## interstitial H near the interface of SiO2 with GaN of either polarity, in GaN, 5.0 Å from the Ga-face GaN(0001)/SiO2 interface (no. 1), bonded to 1 N for q = +1 and 3 Ga for q = -1
HSE06 results
remark: one site in one model; this method missed its lab check
(+1/-1) charge transition level above the VBM of GaN: 2.85 eV
trap depth below the GaN conduction band edge, +1/-1 transition: 0.36 eV
(+1/-1) charge transition level above the a-SiO2 VBM: 3.87 eV
CTL (+1/-1) depth below the a-SiO2 CBM: 3.60 eV

## O vacancy close to the GaN(0001)/Al2O3 interface, interface 1, GaN (0001) (Ga face)/amorphous Al2O3, d = 0.8 Å into the Al2O3
TASK results
remark: one site in one model; a metastable level in HSE06; the same calculation in HSE06 missed its lab check
(+1/0) charge transition level above the VBM of GaN: 1.38 eV